At the DFT (r2SCAN) level, tetragonal Pt$_{12}$ZnSb$_3$ (P4/mmm, No. 123) shows a plasma frequency ω$_p$ of 2.47 eV, a Fermi velocity v$_F$ (rms) of 3.05 ×10⁵ m/s, a bulk resistivity × electron mean free path of 28.1 ×10⁻¹⁶ Ω m², an ω$_p$,min of 1.82 eV, an ω$_p$,max of 2.74 eV and a resistivity scaling figure of merit ρλ for the best axis of 24.2 ×10⁻¹⁶ Ω m².